PBEsol at r²SCAN's lattice run on α-quartz SiO2 in P3221, interstitial C, charge -2, C1 symmetry, atom: the defect's C, with 1 O and 2 Si as neighbours finished: highest single-atom vibrational wavenumber with all other atoms frozen = 978 1/cm
r²SCAN run on ordered Hf₀.₅Zr₀.₅O₂ in #7, missing Zr atom (v_Zr), net spin 1 μB at charge -1 and 0 μB at charge -2 finished: configuration-coordinate difference ΔQ between the q = -1 and q = -2 equilibrium geometries = 2.70 amu^½ Å, largest single-atom relaxation between charge states -1 and -2 = 0.25 Å